{"compound": "NbVN2", "space_group": "P3m1", "method": "DFT-PBEsol", "N(E) within ~0.2 eV of EF [states/eV per atom]": 0.546, "⟨vF⟩ [10⁵ m/s]": 2.684}
{"compound": "V₂Au₄O₇", "space_group": "P3̄m1, #164", "method": "DFT-PBE", "remark": "without LO-TO splitting", "ω_max(Γ) [cm⁻¹]": 881}
{"compound": "Ru₄NbTaTi₂", "space_group": "P4/mmm, #123", "method": "PET-OMAD-S (machine-learned potential)", "compression modulus [GPa]": 229}
{"compound": "Ti6AlSiC4", "space_group": "P-6m2", "method": "AM05", "remark": "doubtful: it includes the strain energy of another functional's geometry", "formation energy [eV per atom]": -0.85}
{"compound": "TiSi (titanium monosilicide)", "space_group": "Cmmm, #65", "system": "+4.5% biaxial strain in the (010) plane", "method": "RPBE", "volume [A^3/atom]": 15.0}
{"compound": "MnTe2", "space_group": "Pa-3", "method": "DFT (LDA)", "net spin moment [μB/atom]": 1.05}
{"compound": "LiInSe₂ (LISe)", "space_group": "P3m1, #156", "method": "DFT (LDA)", "remark": "without LO-TO splitting", "ω_max(Γ) [cm⁻¹]": 417}
{"compound": "CrVC", "space_group": "P2₁2₁2, #18", "method": "DFT-PBE", "maximum local spin moment [μB]": 0.000}
{"compound": "ScRuFe2O6", "space_group": "R3", "method": "DFT-PBE", "calculated density [g/cm3]": 5.433, "mean nearest-neighbour distance [angstrom]": 1.973, "unit-cell edge length a [angstrom]": 5.120, "unit cell dimension c [angstrom]": 14.29, "mean bond length between the Sc site and its 6 nearest neighbours [angstrom]": 2.122}
{"compound": "Bi₃TlSc₂", "space_group": "P6̄m2, #187", "method": "BLYP", "remark": "doubtful: it includes the strain energy of another functional's geometry", "formation energy [eV per atom]": -0.31}
{"compound": "SnPbSc₂O₆", "space_group": "Pmn2₁, #31", "method": "MACE-MPA-0 (machine-learned potential)", "softest optical mode frequency at q = 0 (negative if unstable) [cm⁻¹]": 64.12}
{"compound": "Bi₂Sb₂S₃Te₃", "space_group": "R3m, #160", "system": "+2% biaxial strain in the (001) plane", "method": "SevenNet-0+D3(BJ) (machine-learned potential)", "volume [A^3/atom]": 28.7}
{"compound": "ZrGeO₄ (zirconium orthogermanate)", "space_group": "I4̄m2, #119", "system": "+3% biaxial strain in the (110) plane", "method": "HSEsol", "calculated direct band gap [eV]": 4.788}
{"compound": "Pt4GeSn", "space_group": "P-6m2", "method": "DFT-r2SCAN", "volume [A^3/atom]": 16.3}
{"compound": "Ni₂PAsSe₆", "space_group": "Cm, #8", "method": "DFT-PBE", "N(E) within ~0.2 eV of EF [states/eV per atom]": 0.715}
{"compound": "bcc metallic lead", "method": "DFT-PBEsol", "N(E) within ~0.2 eV of EF [states/eV per atom]": 0.574, "⟨vF⟩ [10⁵ m/s]": 13.42}